Calculated properties

1. CdInTeSe (No. 123), +4.5% uniaxial strain along [110]: GGA-PBEsol mean transverse strain -0.855 %
2. Sc₂AlN₃ (No. 164), +2% uniaxial strain along [1-100]: GGA-PBEsol mean transverse strain -0.402 %
3. HfNbCN (R3m), -1.5% uniaxial strain along [1-100]: r2SCAN meta-GGA mean transverse strain 0.382 %
4. Li₉Ge₄ (No. 194), +1.2% uniaxial strain along [0001]: GGA-PBE mean transverse strain 0.036 %
5. ordered Na₀.₅Li₀.₅TaO₃ (No. 146), -1.5% uniaxial strain along [0001]: GGA-PBE mean transverse strain 0.393 %
6. GaAlN2 (R3m), -1.5% uniaxial strain along [11-20]: GGA-PBEsol mean transverse strain 0.364 %
7. Mg₄MnO₅ (No. 166), -0.8% uniaxial strain along [0001]: GGA-PBE mean transverse strain 0.154 %
8. PbSiGe₂ (No. 156), -1.5% uniaxial strain along [0001]: r2SCAN meta-GGA mean transverse strain 0.280 %
9. BaSi2 (P6/mmm), -1% uniaxial strain along [1-100]: GGA-PBEsol mean transverse strain 0.490 %
10. Sc₃YIn₂Ga₃N₉ (No. 157), -2% uniaxial strain along [1-100]: GGA-PBEsol mean transverse strain 0.635 %
11. PtS2 (P-3m1), -1% uniaxial strain along [11-20]: PBE+D3(BJ) mean transverse strain 0.510 %
12. Ba2ZrSnO6 (P4/mmm), +3% uniaxial strain along [001]: GGA-PBEsol mean transverse strain -0.630 %
13. RbNaCO₃ (No. 156), -1.5% uniaxial strain along [0001]: GGA-PBEsol mean transverse strain 0.257 %
14. rhombohedral barium titanium oxide (No. 160), -2% uniaxial strain along [0001]: GGA-PBE mean transverse strain 0.194 %
15. Al3As2Sb (P3m1), +1.5% uniaxial strain along [1-100]: GGA-PBEsol mean transverse strain -0.369 %
16. Co₇Pd₃ (No. 156), +0.5% uniaxial strain along [1-100]: GGA-PBE mean transverse strain -0.155 %
17. ordered W₀.₅Mo₀.₅Si₂ (No. 123), +2% uniaxial strain along [110]: GGA-PBEsol mean transverse strain -0.250 %
18. YInN₂ (No. 129), -0.8% uniaxial strain along [110]: GGA-PBE mean transverse strain 0.205 %
19. ordered Ta₀.₅Nb₀.₅N (No. 187), +2% uniaxial strain along [0001]: GGA-PBE mean transverse strain -0.326 %
20. LaScB₂O₆ (No. 148), +0.75% uniaxial strain along [11-20]: r2SCAN meta-GGA mean transverse strain -0.300 %
21. Sn₃CGe₂ (No. 119), +4.5% uniaxial strain along [110]: GGA-PBEsol mean transverse strain -1.404 %
22. ordered Si₀.₂₅Ge₀.₇₅ (No. 187), -1% uniaxial strain along [1-100]: GGA-PBEsol mean transverse strain 0.222 %
23. tetragonal zirconium oxysulfide, +1% uniaxial strain along [110]: GGA-PBEsol mean transverse strain -0.254 %
24. Zn₃SSe₂ (No. 156), +0.5% uniaxial strain along [1-100]: GGA-PBEsol mean transverse strain -0.150 %
25. MgCdZnO₃ (No. 156), -0.75% uniaxial strain along [1-100]: GGA-PBE mean transverse strain 0.241 %
26. Si5C4Ge (I-4m2), +1.5% uniaxial strain along [001]: r2SCAN meta-GGA mean transverse strain -0.384 %
27. RuCo2NiSi8 (R3m), -1.5% uniaxial strain along [11-20]: r2SCAN meta-GGA mean transverse strain 0.549 %
28. YLuO₃ (No. 156), +2.4% uniaxial strain along [0001]: GGA-PBEsol mean transverse strain -0.565 %
29. RhCo (No. 164), -0.5% uniaxial strain along [11-20]: GGA-PBE mean transverse strain 0.136 %
30. GaB3As2Sb2 (P3m1), -0.8% uniaxial strain along [0001]: GGA-PBEsol mean transverse strain 0.100 %
31. Hf₄Zr₃N₇ (No. 166), -0.5% uniaxial strain along [0001]: GGA-PBEsol mean transverse strain 0.148 %
32. TiSi2C3 (P3m1), +1% uniaxial strain along [0001]: GGA-PBE mean transverse strain -0.179 %